DFT results

[DFT-PBEsol] Al3CoGe2Sc3 (P-62m), under biaxial strain of +1% in the (10-10) plane: computed bandgap = 0.0 eV